Computed values

| Crystal | System | Functional | Remark | log10 of the uptake rate ratio of Pt(111) to SiO2 at 150 °C |
|---|---|---|---|---|
| bare Pt(111) versus amorphous SiO2 with 4.1 OH per nm² | initial uptake of HfCl4 after the inhibitor acetylacetone (enol) (100 Pa; a layer with a one-molecule gap in each cell wherever it stays), precursor at 10 Pa | transition-state theory on optB88-vdW//r2SCAN+rVV10 (no better than guessing on published processes) | r2SCAN+rVV10 missed its lab check on sticking probabilities; first steps on ideal surfaces, not a film's selectivity; one patch of a glass that a learned potential made; the slab has a lower form; this approach missed its lab check on selectivity; uptake on Pt(111) may be too high | 0.0 |